DFT results

In the lab, KTaO3 (perovskite type, Pm-3m) shows a density of 7.013 g/cm³ (X-ray cell volume). With r2SCAN meta-GGA, we obtain for KTaO3 [Ima2, no. 46] a theoretical density of 5.74 g cm⁻³ and an atomisation energy per atom of 6.31 eV per atom.

Calculations on KLiMnS2 [I-4m2] with r2SCAN meta-GGA yield a theoretical density of 2.57 g cm⁻³, an energy relative to competing phases of -10 meV per atom and an atomisation energy per atom of 3.70 eV per atom.

With r²SCAN+rVV10, we obtain for ThC7 [C2/m, no. 12] a theoretical density of 6.14 g cm⁻³, an energy relative to competing phases of 68 meV per atom, an atomisation energy per atom of 7.63 eV per atom and a DOS at the Fermi level of 0.28 per eV per atom.

With r2SCAN meta-GGA, we obtain for Ra2BaPoO6 [C2/m] a theoretical density of 7.96 g cm⁻³ and an atomisation energy per atom of 4.63 eV per atom.

Calculations on Cs2VAsO5 [Pma2] with r2SCAN meta-GGA yield a theoretical density of 4.06 g cm⁻³, an energy relative to competing phases of 31 meV per atom and an atomisation energy per atom of 4.69 eV per atom.

With DFT (PBE), we obtain for La5V4N10 [I4/mmm, no. 139] a theoretical density of 6.54 g cm⁻³, an energy relative to competing phases of 47 meV per atom, an atomisation energy per atom of 6.25 eV per atom and a DOS at the Fermi level of 0.17 per eV per atom.

Calculations on ScRuP [P-62m] with DFT (PBE) yield a theoretical density of 6.51 g cm⁻³, an energy relative to competing phases of -184 meV per atom, an atomisation energy per atom of 5.98 eV per atom and a DOS at the Fermi level of 0.32 per eV per atom.

With DFT (PBE), we obtain for Sc2AuSi2 [I4/mmm, no. 139] a theoretical density of 5.48 g cm⁻³, an energy relative to competing phases of 563 meV per atom, an atomisation energy per atom of 4.31 eV per atom and a DOS at the Fermi level of 0.82 per eV per atom.

Calculations on Na3LaBi2 [P-3m1, no. 164] with r²SCAN+rVV10 yield a theoretical density of 5.91 g cm⁻³ and an atomisation energy per atom of 2.85 eV per atom.

Calculations on AcAlO3 [Pm-3m, no. 221] with r2SCAN meta-GGA yield a theoretical density of 8.70 g cm⁻³, an energy relative to competing phases of -112 meV per atom and an atomisation energy per atom of 6.72 eV per atom.

Calculations on LiLu2Os3 [P63/mmc] (no spin) with r2SCAN meta-GGA yield a theoretical density of 15.09 g cm⁻³, an atomisation energy per atom of 6.03 eV per atom and a DOS at the Fermi level of 0.74 per eV per atom.

With r²SCAN+U+rVV10, we obtain for BiMnF6 [P4_2/m, no. 84] a theoretical density of 6.39 g cm⁻³ and an energy relative to competing phases of 49 meV per atom.

With r2SCAN meta-GGA, we obtain for ScCoNi2 [P6_3/mmc, no. 194] a theoretical density of 7.30 g cm⁻³, an energy relative to competing phases of 142 meV per atom, an atomisation energy per atom of 4.74 eV per atom and a DOS at the Fermi level of 0.67 per eV per atom.

With r2SCAN meta-GGA, we obtain for ThMnCo4 [P-6m2] a theoretical density of 9.83 g cm⁻³, an atomisation energy per atom of 4.77 eV per atom and a DOS at the Fermi level of 0.78 per eV per atom.

When CoPS (pyrite-type derivative) is measured, the density is 5.08 g/cm³ (298 K, tetragonal, X-ray density). With r²SCAN+rVV10, we obtain for CoPS [Pca2_1, no. 29] a theoretical density of 5.18 g cm⁻³, an energy relative to competing phases of -104 meV per atom and an atomisation energy per atom of 4.52 eV per atom.

With DFT (PBE), we obtain for TmTl3 [Pm-3m, no. 221] a theoretical density of 12.06 g cm⁻³, an energy relative to competing phases of -5 meV per atom and a DOS at the Fermi level of 0.53 per eV per atom.

Calculations on Rb2CuMnCl6 [C2] with r²SCAN+U+rVV10 yield a theoretical density of 3.37 g cm⁻³ and an energy relative to competing phases of 7 meV per atom.

Calculations on Li2LaTa2O7 [I4/mmm, no. 139] with r2SCAN meta-GGA yield a theoretical density of 7.24 g cm⁻³, an energy relative to competing phases of 53 meV per atom, an atomisation energy per atom of 6.62 eV per atom and a DOS at the Fermi level of 0.11 per eV per atom.

Calculations on Na2(OH)I [P-1, no. 2] with DFT (PBE) yield a theoretical density of 2.35 g cm⁻³ and an atomisation energy per atom of 3.06 eV per atom.

Calculations on BaHgSe2 [Pmc2_1, no. 26] with r²SCAN+rVV10 yield a theoretical density of 6.64 g cm⁻³, an energy relative to competing phases of -15 meV per atom and an atomisation energy per atom of 3.46 eV per atom.

Calculations on YPdSn [P-62m] with DFT (PBE) yield a theoretical density of 7.88 g cm⁻³, an energy relative to competing phases of -57 meV per atom, an atomisation energy per atom of 4.63 eV per atom and a DOS at the Fermi level of 0.39 per eV per atom.

Calculations on Co9Ga8Ge2 [R-3m, no. 166] (spin polarization neglected) with r2SCAN meta-GGA yield a theoretical density of 9.00 g cm⁻³, an atomisation energy per atom of 3.96 eV per atom and a DOS at the Fermi level of 0.542 per eV per atom.

With r2SCAN meta-GGA, we obtain for BaZrN2 [P4/nmm, no. 129] a theoretical density of 5.83 g cm⁻³, an energy relative to competing phases of -136 meV per atom and an atomisation energy per atom of 5.86 eV per atom.

Calculations on NaMn4O8 [C2/m] with r2SCAN meta-GGA yield a theoretical density of 4.66 g cm⁻³, an atomisation energy per atom of 4.82 eV per atom and a DOS at the Fermi level of 0.12 per eV per atom.

With DFT (PBE), we obtain for Rb2ReN3 [Cmcm] a theoretical density of 4.79 g cm⁻³ and an atomisation energy per atom of 4.50 eV per atom.

With r2SCAN meta-GGA, we obtain for MgHf3H8 [Pm-3m] a theoretical density of 9.18 g cm⁻³, an energy relative to competing phases of -4 meV per atom, an atomisation energy per atom of 3.76 eV per atom and a DOS at the Fermi level of 0.10 per eV per atom.

With r²SCAN+U, we obtain for MnRuO3 [R-3] a theoretical density of 6.23 g cm⁻³, an energy relative to competing phases of 55 meV per atom and a DOS at the Fermi level of 0.44 per eV per atom.

Calculations on MnAsO4 [C2/c, no. 15] with r²SCAN+U yield a theoretical density of 4.54 g cm⁻³.

Calculations on TbB2H2 [P-3m1, no. 164] with DFT (PBE) yield a theoretical density of 7.29 g cm⁻³, an energy relative to competing phases of 371 meV per atom and a DOS at the Fermi level of 0.18 per eV per atom.

Experimentally, PaI3 (Cmcm) has a density of 6.69 g/cm³ (298 K). With r²SCAN+rVV10, we obtain for PaI3 [P6_3/mmc, no. 194] a theoretical density of 5.23 g cm⁻³, an energy relative to competing phases of 81 meV per atom and an atomisation energy per atom of 3.84 eV per atom.

Calculations on PH4Cl [F-43m, no. 216] with r²SCAN+D4 yield a theoretical density of 1.30 g cm⁻³ and an energy relative to competing phases of 53 meV per atom.

With r2SCAN meta-GGA, we obtain for Ta4GeB4C [R3m, no. 160] a theoretical density of 12.83 g cm⁻³, an energy relative to competing phases of 84 meV per atom, an atomisation energy per atom of 7.44 eV per atom and a DOS at the Fermi level of 0.44 per eV per atom.